{"formula": "CdSb-type zinc monoarsenide", "case": "+2.4% [010] uniaxial strain, lateral dimensions fixed", "xc": "PET-OMat-S (machine-learned potential)", "energy relative to the unstrained cell [meV/atom]": 4.439, "uniaxial stress, positive in tension [GPa]": 2.827}
{"formula": "BaCd2CSe", "sg": "P3m1", "case": "-1% biaxial strain in the (0001) plane", "xc": "GGA-PBEsol", "volume [Å³/atom]": 22.9}
{"formula": "zinc-blende indium monophosphide", "sg": "F-43m", "experiment": "band gap 1.34 eV (zincblende, 300 K, direct)", "xc": "SCAN", "computed band gap [eV]": 0.99}
{"formula": "TaSbO5", "sg": "Amm2", "xc": "GGA-PBEsol", "remark": "without LO-TO splitting", "top optical phonon [cm-1]": 881}
{"formula": "TiNbGe2", "sg": "Cmmm", "case": "-1.5% isotropic strain within the (001) plane", "xc": "LAK", "density of states within about 0.2 eV of the Fermi level [states/eV per atom]": 0.467, "mean Fermi velocity [10⁵ m/s]": 4.495, "energy relative to the unstrained cell [meV/atom]": 4.178, "mean in-plane stress, positive in tension [GPa]": -2.752}
{"formula": "Ga3AlN4", "sg": "P-43m", "case": "+1% uniaxial strain along [111], other dimensions held", "xc": "GGA-PBE", "lowest optical phonon at the zone centre (negative if imaginary) [cm⁻¹]": 185.3, "mean electronic relative permittivity": 5.659, "long-wavelength refractive index (mean over directions)": 2.379, "birefringence (extraordinary less ordinary index)": 0.015}
{"formula": "Pb2SSe", "sg": "P-1", "case": "P-1 configuration", "xc": "DFT-LDA", "density [g/cm³]": 8.279, "mean distance to the nearest neighbour [Å]": 2.952, "lattice constant a [Å]": 7.291, "lattice constant b [Å]": 8.414, "lattice constant c [Å]": 8.414}
{"formula": "Ga3PAs2", "sg": "Pmm2", "case": "+3% isotropic strain within the (100) plane", "xc": "GGA-PBEsol", "lattice constant a [Å]": 3.898, "lattice constant b [Å]": 12.21, "lattice constant c [Å]": 5.737, "density [g/cm³]": 4.744, "mean distance to the nearest neighbour [Å]": 2.429, "shortest distance from P to its first shell of neighbours [Å]": 2.399}
{"formula": "PbCrO2", "sg": "P4/mmm", "xc": "PBEsol+U", "largest spin moment on one atom [μB]": 3.562}
{"formula": "CdMnTi2O6", "sg": "R3", "xc": "LDA+U", "remark": "doubtful", "mean electron mass [m_e]": 2.44}
{"formula": "TiWO5", "sg": "Pmn2_1", "case": "-0.8% isotropic strain within the (001) plane", "xc": "GGA-PBE", "volume [Å³/atom]": 13.4}
{"formula": "Nb3IrCo4B2", "sg": "P4/mbm", "xc": "GGA-PBE", "volume [Å³/atom]": 12.2}
{"formula": "ZrPtS2Se2", "case": "2D sheet", "xc": "r²SCAN", "remark": "doubtful", "electron affinity [eV]": 4.89}
{"formula": "HfGe2Si3N8", "sg": "Cm", "xc": "GGA-PBEsol", "volume [Å³/atom]": 9.7}
{"formula": "SnGe7Si2", "sg": "R3m", "case": "+2% isotropic strain within the (0001) plane", "xc": "GGA-PBE", "lattice constant a [Å]": 4.171, "lattice constant c [Å]": 49.86, "density [g/cm³]": 4.530, "mean distance to the nearest neighbour [Å]": 2.495, "shortest distance from Si to its first shell of neighbours [Å]": 2.435, "longest distance from Si to its first shell of neighbours [Å]": 2.632}
{"formula": "GeSiO4", "sg": "Cmmm", "case": "+3% [010] uniaxial strain, lateral dimensions fixed", "xc": "GW (G0W0@PBEsol)", "computed band gap [eV]": 4.64}